DFT results

| Compound | Symmetry | Case | Method | Remark | Result |
|---|---|---|---|---|---|
| Co1 Fe1 Ga1 Ru1 | No. 216 | - | RPA@PBEsol | doubtful: it includes the strain energy of another functional's geometry | enthalpy of formation -0.22 eV atom⁻¹ |
| Ba2 Ga1 Sb2 | No. 36 | - | PET-MAD-S 1.6 (machine-learned potential) | - | minimum optical phonon frequency ω_min at the Γ point (imaginary modes negative) 17.01 cm-1 |
| MnFe2PtNi2 | P2/m | - | r2SCAN | - | total magnetic moment per atom 1.83 μB per atom |
| F6 Ni1 Sn2 | No. 147 | FM state | rVV10 | - | atomic volume 13.7 Å3/atom |